Cu (Fm-3m, #225), substitutional Al-Al pair on Cu sites, 108-site supercell, 3.58 Å apart, on lattice sites 3.57 Å apart, sharing 4 host neighbours; PBEsol on rescaled r²SCAN geometries (remark: the same calculation in r2SCAN missed its lab check on indium's pairs in Cu and Ag; may not be converged with the k-mesh); binding energy (positive for attraction): 0.009 eV
W single atom + V_S(top) in free-standing 1T-TiS2 monolayer; RPBE on r²SCAN+rVV10 geometries (remark: the same calculation in r2SCAN+rVV10 missed its lab check); E_bind at the most favourable binding site, free-atom reference, positive when bound: 6.03 eV; lowest-energy-site energy with respect to an adatom on the pristine monolayer: -0.97 eV
single Pd atom on freestanding 1H-phase MoS2 monolayer with both S atoms removed from each of two neighbouring columns; r²SCAN+rVV10 (remark: this method missed its lab check); E_bind at the most favourable binding site, free-atom reference, positive when bound: 4.39 eV; relative energy of the permeation transition state (reference: isolated atom): -1.81 eV; energy of the Pd atom at its global minimum site, bulk Pd as reference: 0.04 eV; E_f of the penetration transition state (μ_Pd = bulk Pd): 2.63 eV; lowest-energy-site energy with respect to an adatom on the pristine monolayer: -1.74 eV; energy of the penetration transition state referenced to the adatom on the pristine sheet: 0.84 eV
one Cu atom on free-standing monolayer 1H-WS2 with a vacancy of one W and all its six S neighbours; rev-vdW-DF2 on r²SCAN+rVV10 geometries (remark: the same calculation in r2SCAN+rVV10 missed its lab check; the empty opening is metastable); E_bind at the most favourable binding site, free-atom reference, positive when bound: 4.91 eV; lowest-energy-site energy with respect to an adatom on the pristine monolayer: -3.80 eV
Al adatom on a free-standing 1H-NbS2 monolayer with a V_S2 column vacancy (top and bottom S of the same column missing); RPBE on rev-vdW-DF2 geometries (remark: the same calculation in r2SCAN+rVV10 missed its lab check); E_bind at the most favourable binding site, free-atom reference, positive when bound: 3.44 eV; relative energy of the permeation transition state (reference: isolated atom): -1.86 eV; lowest-energy-site energy with respect to an adatom on the pristine monolayer: -0.14 eV; energy of the penetration transition state referenced to the adatom on the pristine sheet: 1.43 eV
free-standing defect-free H-phase MoS2 monolayer with one Ni adatom, at 6% biaxial tensile strain; RPBE on r²SCAN+rVV10 geometries (remark: the same calculation in r2SCAN+rVV10 missed its lab check); E_bind at the most favourable binding site, free-atom reference, positive when bound: 2.86 eV; relative energy of the permeation transition state (reference: isolated atom): -1.21 eV
single Sn atom on free-standing monolayer 1H-WSe2 with one Se of the top layer substituted by O; RPBE on r²SCAN+rVV10 geometries (remark: the same calculation in r2SCAN+rVV10 missed its lab check); E_bind at the most favourable binding site, free-atom reference, positive when bound: 0.39 eV; relative energy of the permeation transition state (reference: isolated atom): 4.83 eV; lowest-energy-site energy with respect to an adatom on the pristine monolayer: 0.07 eV; energy of the penetration transition state referenced to the adatom on the pristine sheet: 5.29 eV
one In atom on free-standing monolayer 1H-MoSe2 with one Se vacancy in the upper face; RPBE on r²SCAN+rVV10 geometries (remark: the same calculation in r2SCAN+rVV10 missed its lab check); E_bind at the most favourable binding site, free-atom reference, positive when bound: 1.70 eV; relative energy of the permeation transition state (reference: isolated atom): 3.97 eV; lowest-energy-site energy with respect to an adatom on the pristine monolayer: -1.22 eV; energy of the penetration transition state referenced to the adatom on the pristine sheet: 4.45 eV
one Fe atom on substrate-free graphene with a V_6 hole (one C6 ring removed) and one H attached to each of its 6 rim atoms; rev-vdW-DF2 on r²SCAN+rVV10 geometries (remark: the same calculation in r2SCAN+rVV10 missed its lab check); E_bind at the most favourable binding site, free-atom reference, positive when bound: 0.98 eV; lowest-energy-site energy with respect to an adatom on the pristine monolayer: -0.43 eV
single Ni atom on unsupported pristine monolayer hexagonal BN at 2% equibiaxial tensile strain; RPBE on r²SCAN+rVV10 geometries (remark: the same calculation in r2SCAN+rVV10 missed its lab check); E_bind at the most favourable binding site, free-atom reference, positive when bound: 0.56 eV; relative energy of the permeation transition state (reference: isolated atom): 4.57 eV
isolated Sb atom on free-standing monolayer 1H-MoS2 containing a tilt grain boundary of misorientation angle 21.8° made of 5- and 7-membered rings with S-S homoelemental bonds; RPBE on r²SCAN+rVV10 geometries (remark: the same calculation in r2SCAN+rVV10 missed its lab check); E_bind at the most favourable binding site, free-atom reference, positive when bound: 0.16 eV; relative energy of the permeation transition state (reference: isolated atom): 1.33 eV; lowest-energy-site energy with respect to an adatom on the pristine monolayer: -0.36 eV; energy of the penetration transition state referenced to the adatom on the pristine sheet: 1.13 eV
Ru (P63/mmc), Al-H pair (Al on Ru's site and interstitial H), 96-site supercell, 3.54 Å apart, sharing 2 host neighbours, H beside 6 Ru; r²SCAN (remark: not checked against measurements); binding energy (positive for attraction): 0.019 eV
isolated W atom on a suspended pristine 1H-TaS2 monolayer; rev-vdW-DF2 (remark: the same calculation in r2SCAN+rVV10 missed its lab check); E_bind at the most favourable binding site, free-atom reference, positive when bound: 6.85 eV; relative energy of the permeation transition state (reference: isolated atom): -4.30 eV; energy of the W atom at its global minimum site, bulk W as reference: 1.88 eV; E_f of the penetration transition state (μ_W = bulk W): 4.44 eV
lone Sn atom on a substrate-free pristine GaSe single layer; HSE06+rVV10 on r²SCAN+rVV10 geometries (remark: the same calculation in r2SCAN+rVV10 missed its lab check); E_bind at the most favourable binding site, free-atom reference, positive when bound: 0.84 eV
Al (Fm-3m, #225), Cu_Al-N_i pair, 108-site supercell, 2.00 Å apart, sharing no host neighbours, N beside 3 Al; PBEsol on rescaled r²SCAN geometries (remark: not checked against measurements; takes r2SCAN's k-mesh correction, which is too large for this functional); binding energy (positive for attraction): -0.483 eV
isolated Zr atom on a suspended pristine 1H-MoSe2 monolayer; r²SCAN+rVV10 (remark: this method missed its lab check; a lower state that displaces an atom of the sheet isn't counted); E_bind at the most favourable binding site, free-atom reference, positive when bound: 3.12 eV; energy of the Zr atom at its global minimum site, bulk Zr as reference: 2.84 eV
one Co atom adsorbed on 4% biaxially tensile-strained free-standing pristine graphene; HSE06+rVV10 on r²SCAN+rVV10 geometries (remark: the same calculation in r2SCAN+rVV10 missed its lab check); E_bind at the most favourable binding site, free-atom reference, positive when bound: 0.46 eV; relative energy of the permeation transition state (reference: isolated atom): 4.34 eV
one silver atom on an unsupported 1H-phase MoSe2 monolayer with one selenium vacancy on the upper side; RPBE on r²SCAN+rVV10 geometries (remark: the same calculation in r2SCAN+rVV10 missed its lab check); E_bind at the most favourable binding site, free-atom reference, positive when bound: 1.55 eV; relative energy of the permeation transition state (reference: isolated atom): 3.24 eV; lowest-energy-site energy with respect to an adatom on the pristine monolayer: -1.39 eV; energy of the penetration transition state referenced to the adatom on the pristine sheet: 3.41 eV
one Na atom on a freestanding ML h-BN membrane with a single N-site vacancy (V_N); RPBE on r²SCAN+rVV10 geometries (remark: the same calculation in r2SCAN+rVV10 missed its lab check); E_bind at the most favourable binding site, free-atom reference, positive when bound: 0.92 eV; relative energy of the permeation transition state (reference: isolated atom): 3.90 eV; lowest-energy-site energy with respect to an adatom on the pristine monolayer: -0.94 eV; energy of the penetration transition state referenced to the adatom on the pristine sheet: 3.88 eV
one Fe atom on free-standing monolayer h-BN with a single B vacancy whose 3 rim atoms are replaced by O; r²SCAN+rVV10 (remark: this method missed its lab check); E_bind at the most favourable binding site, free-atom reference, positive when bound: 0.74 eV; relative energy of the permeation transition state (reference: isolated atom): 1.42 eV; energy of the Fe atom at its global minimum site, bulk Fe as reference: 4.14 eV; E_f of the penetration transition state (μ_Fe = bulk Fe): 6.30 eV; lowest-energy-site energy with respect to an adatom on the pristine monolayer: -0.35 eV; energy of the penetration transition state referenced to the adatom on the pristine sheet: 1.81 eV
CuAl2 intermetallic (I4/mcm, #140), H_i-N_i defect pair, θ phase structure, 96-site supercell; RPBE on rescaled r²SCAN geometries (remark: not checked against measurements); binding energy E_b in the most energetically favorable arrangement identified (positive values indicate attraction): 0.061 eV
single Ti atom on a freestanding 1L graphene sheet with no defects; HSE06+rVV10 on r²SCAN+rVV10 geometries (remark: the same calculation in r2SCAN+rVV10 missed its lab check); E_bind at the most favourable binding site, free-atom reference, positive when bound: 1.34 eV; relative energy of the permeation transition state (reference: isolated atom): 5.94 eV
single Hf atom on a freestanding 1L graphene sheet with no defects; r²SCAN+rVV10 (remark: this method missed its lab check); E_bind at the most favourable binding site, free-atom reference, positive when bound: 1.64 eV; relative energy of the permeation transition state (reference: isolated atom): 4.65 eV; energy of the Hf atom at its global minimum site, bulk Hf as reference: 5.05 eV; E_f of the penetration transition state (μ_Hf = bulk Hf): 11.33 eV
one Ta atom on free-standing monolayer 1H-MoS2 with a vacancy of one Mo and three of its S neighbours (cut from the upper face); HSE06+rVV10 on r²SCAN+rVV10 geometries (remark: the same calculation in r2SCAN+rVV10 missed its lab check); E_bind at the most favourable binding site, free-atom reference, positive when bound: 10.02 eV; lowest-energy-site energy with respect to an adatom on the pristine monolayer: -7.10 eV
single Nb atom on free-standing monolayer 1H-MoS2 with a V_MoS6 vacancy complex (one Mo and its six S neighbours missing); rev-vdW-DF2 on r²SCAN+rVV10 geometries (remark: the same calculation in r2SCAN+rVV10 missed its lab check; includes a lasting relaxation of the sheet; the empty opening is metastable); E_bind at the most favourable binding site, free-atom reference, positive when bound: 8.97 eV; relative energy of the permeation transition state (reference: isolated atom): -8.38 eV; lowest-energy-site energy with respect to an adatom on the pristine monolayer: -6.00 eV; energy of the penetration transition state referenced to the adatom on the pristine sheet: -5.41 eV
Ag (Fm-3m, #225), pair of substitutional In and Pt atoms on the Ag sublattice, 108-site supercell; PBEsol on rescaled r²SCAN geometries (remark: the same calculation in r2SCAN missed its lab check on indium's pairs in Cu and Ag); binding energy E_b in the most energetically favorable arrangement identified (positive values indicate attraction): 0.113 eV
lone Y atom on a substrate-free pristine GaS single layer; rev-vdW-DF2 on r²SCAN+rVV10 geometries (remark: the same calculation in r2SCAN+rVV10 missed its lab check; a lower state that displaces an atom of the sheet isn't counted); E_bind at the most favourable binding site, free-atom reference, positive when bound: 2.82 eV
isolated Re atom on a suspended pristine 1H-MoS2 monolayer; r²SCAN+rVV10 (remark: this method missed its lab check; a second code binds it more weakly; a lower state that displaces an atom of the sheet isn't counted); E_bind at the most favourable binding site, free-atom reference, positive when bound: 2.69 eV
free-standing defect-free H-phase MoS2 monolayer with one Cu adatom, at 4% biaxial tensile strain; HSE06+rVV10 on r²SCAN+rVV10 geometries (remark: the same calculation in r2SCAN+rVV10 missed its lab check); E_bind at the most favourable binding site, free-atom reference, positive when bound: 1.99 eV; relative energy of the permeation transition state (reference: isolated atom): 0.62 eV
Rh adatom on a free-standing GaSe monolayer containing a single top-layer Se vacancy; r²SCAN+rVV10 (remark: this method missed its lab check); E_bind at the most favourable binding site, free-atom reference, positive when bound: 6.71 eV; relative energy of the permeation transition state (reference: isolated atom): -2.75 eV; energy of the Rh atom at its global minimum site, bulk Rh as reference: -0.92 eV; E_f of the penetration transition state (μ_Rh = bulk Rh): 3.03 eV; lowest-energy-site energy with respect to an adatom on the pristine monolayer: -4.03 eV; energy of the penetration transition state referenced to the adatom on the pristine sheet: -0.08 eV
single Sn atom on free-standing monolayer 1H-MoS2 with a V_MoS6 vacancy complex (one Mo and its six S neighbours missing); rev-vdW-DF2 on r²SCAN+rVV10 geometries (remark: the same calculation in r2SCAN+rVV10 missed its lab check; the empty opening is metastable); E_bind at the most favourable binding site, free-atom reference, positive when bound: 7.45 eV; lowest-energy-site energy with respect to an adatom on the pristine monolayer: -6.24 eV
Ir adatom on a free-standing 1H-NbS2 monolayer with a V_S2 column vacancy (top and bottom S of the same column missing); rev-vdW-DF2 (remark: the same calculation in r2SCAN+rVV10 missed its lab check); E_bind at the most favourable binding site, free-atom reference, positive when bound: 8.17 eV; relative energy of the permeation transition state (reference: isolated atom): -6.64 eV; energy of the Ir atom at its global minimum site, bulk Ir as reference: -0.46 eV; E_f of the penetration transition state (μ_Ir = bulk Ir): 1.08 eV; lowest-energy-site energy with respect to an adatom on the pristine monolayer: -2.25 eV; energy of the penetration transition state referenced to the adatom on the pristine sheet: -0.72 eV